{"formula": "KLiCrO4 (100)", "sg": "I-4", "case": "13.8 Å film", "xc": "HSE06", "surface energy per unit area [J m⁻²]": 0.22}
{"formula": "Hf3NbC2Si2", "sg": "P3m1", "case": "(11-20) surface, 8.0 Å film", "xc": "PBEsol", "work function φ [eV]": 3.54}
{"formula": "BaCuBiTe3 (010)", "sg": "P21/m", "case": "13.2 Å film", "xc": "PBEsol", "calculated Eg (direct) [eV]": 0.825}
{"formula": "copper barium tin selenide (BaCu2SnSe4)", "sg": "Ama2", "case": "substitutional Ga impurity at the Sn site, 1 in 4", "xc": "vdW-DF2", "remark": "doubtful: it includes the strain energy of another functional's geometry", "substitution energy E_sub [eV]": -0.45}